Simulation summary

Formula & Space group & Theory & Birefringence at 589 nm, if that lies below the direct gap & Refractive index at 589 nm, if that lies below the direct gap \\
\hline
AgScS₂ & Pnma & r2SCAN with independent particles and HSE06's gap, at 589 nm & 0.114 & 2.94 \\
CdInCl₃ & Pnma & r2SCAN+rVV10 with independent particles and HSE06's gap, at 589 nm & 0.088 & 2.20 \\
Sr5Hg7Ti12O36 & Immm & r2SCAN with independent particles and HSE06's gap, at 589 nm & 0.038 & 2.59 \\
BeSn₄O₂(BO₃)₂ & P4̄ & r2SCAN with independent particles and HSE06's gap, at 589 nm & 0.442 & 2.46 \\